[evGW0@r²SCAN] monoclinic La2O7Si2 (C2/m), at 10 gigapascals: onset of strong absorption (10 per μm) = 8.254 eV, reflectance at 589 nm = 7.226 %, refractive index at 589 nm = 1.735, extinction coefficient at 589 nm = 0.000, refractive index at 193 nm = 1.919, extinction coefficient at 193 nm = 0.000; vs experiment: La2O7Si2 (phase not stated) at ambient pressure: refractive index = 1.762 (at 589 nm, greatest principal value)